Computed values

low-density amorphous InGaZnO4 (5.24 g/cm³), O atom (neighbours Zn at 2.02 Å (which has 4 O), In at 2.07 Å (6 O), Zn at 2.14 Å (5 O), In at 2.18 Å (4 O); 5.28 Å from the defect) at an O vacancy holding one H (charge 0; as H on metal; the missing O was bonded to 2 Ga and 1 Zn; nearest metals Ga at 1.7 Å, Zn at 2.0 Å, Ga at 2.3 Å, Zn at 3.0 Å and Zn at 3.4 Å) | HSE06 on r2SCAN geometries (remark: a learned potential made the glass; it may ionize in a larger cell; this form is never the stable one in HSE06) | s-projected atomic spin population (PAW sphere) 0.008 electrons | on-site p spin magnetisation within the PAW radius 0.073 electrons